DFT results

When the band of the Si-O stretch of OH bonded to Hf and Si (one mode per cell) at the reacting site after the step O-HfCl3* + MeOH → O-HfCl2(OMe)* + HCl (earlier: HfCl4 binds at O-H and loses Cl as HCl) on SiO2(101) (α-cristobalite, 4.9 single silanols/nm²) (lateral cell size 1.6 nm²) is calculated with r2SCAN+rVV10 (remark: not checked against measurements; the product may have lower forms), the IR intensity per cell with the field normal to the surface is 59 km/mol.
We ran PBEsol on the band of the skeletal bend at C bonded to three C and Hf (mixed with the motion of the slab's own bonds; the lower in wavenumber of 2 such; 2 modes per cell) at the reacting site after the step Si-H* + Hf(MeCp)2Me(OMe) → Si-Hf(MeCp)2(OMe)* + CH4 on dimerized Si(100) slab (2×1 reconstruction, one terminal H per dimer atom) (lateral cell size 1.2 nm²) (remark: not checked against measurements; the product may have lower forms; less sure, as it couples to atoms that were held) and found that its IR intensity per cell with the field normal to the surface is 0.2 km/mol.